Simulation summary

KRbNaInF6 (space group F-43m) by PBEsol+D3 → Hill shear modulus 25.59 GPa, VRH-averaged elastic modulus E 65.69 GPa, highest Γ-point phonon frequency of the simulation cell 517.4 1/cm, Poisson's ratio (Hill) 0.284, longitudinal wave velocity of the polycrystalline aggregate 4.610 km s⁻¹, vt (polycrystal) 2.534 km s⁻¹
rhombohedral Ge₈S₃SeTe₄ (space group No. 166) by PBEsol → Hill shear modulus 44.81 GPa, VRH-averaged elastic modulus E 108.3 GPa, elastic modulus C11 119.6 GPa, elastic modulus C12 27.85 GPa, elastic modulus C13 41.62 GPa, elastic modulus C33 96.49 GPa
tetragonal CuAgBr₂ (space group No. 115) by PBEsol → Hill shear modulus 6.73 GPa, VRH-averaged elastic modulus E 19.23 GPa, highest Γ-point phonon frequency of the simulation cell 161.9 1/cm, Poisson's ratio (Hill) 0.427, longitudinal wave velocity of the polycrystalline aggregate 3.111 km s⁻¹, vt (polycrystal) 1.108 km s⁻¹
K2BaCdBiSb (space group I212121) by SevenNet-l3i5 (machine-learned potential) → Hill shear modulus 5.10 GPa, VRH-averaged elastic modulus E 13.52 GPa, Poisson's ratio (Hill) 0.326, longitudinal wave velocity of the polycrystalline aggregate 2.096 km s⁻¹, vt (polycrystal) 1.065 km s⁻¹, Debye temperature (elastic) 103.4 K
triclinic CdGaAlSTeSe₂ (space group No. 1) by PET-MAD-S 1.6+D3(BJ) (machine-learned potential) → Hill shear modulus 20.76 GPa, VRH-averaged elastic modulus E 52.74 GPa, highest Γ-point phonon frequency of the simulation cell 414.7 1/cm, energy relative to the composition-weighted average of CdGaAlSSe₃ and CdGaAlSTe₃ in their P1 forms 8.823 meV atom⁻¹, Poisson's ratio (Hill) 0.270, longitudinal wave velocity of the polycrystalline aggregate 3.732 km s⁻¹
monoclinic Cu₂CrInO₄ (space group No. 12) by PBEsol (remark: not the ground state) → Hill shear modulus 44.58 GPa, VRH-averaged elastic modulus E 121.8 GPa, highest Γ-point phonon frequency of the simulation cell 714.0 1/cm, largest local magnetic moment (spin contribution) 2.561 Bohr magnetons, Poisson's ratio (Hill) 0.366, longitudinal wave velocity of the polycrystalline aggregate 5.871 km s⁻¹
tetragonal SrCo₂CuO₄ (space group No. 123) by SevenNet-l3i5 (machine-learned potential) → Hill shear modulus 24.74 GPa, VRH-averaged elastic modulus E 66.72 GPa, elastic modulus C11 229.4 GPa, elastic modulus C12 106.7 GPa, elastic modulus C13 13.23 GPa, elastic modulus C33 75.74 GPa
trigonal CaMg₂S₃ (space group No. 164) by MACE-MPA-0+D3(BJ) (machine-learned potential) → Hill shear modulus 49.79 GPa, VRH-averaged elastic modulus E 122.3 GPa, elastic modulus C11 133.9 GPa, elastic modulus C12 42.39 GPa, elastic modulus C13 44.88 GPa, elastic modulus C33 145.2 GPa